| formula | symmetry | theory | density [g/cm³] | mean distance to the nearest neighbour [Å] | lattice constant a [Å] | lattice constant b [Å] | lattice constant c [Å] | β of the conventional cell [°] |
|---|---|---|---|---|---|---|---|---|
| Sn2Pb2S2TeSe | Pm | r2SCAN+rVV10 | 6.711 | 2.760 | 4.647 | 4.189 | 11.73 | 90.48 |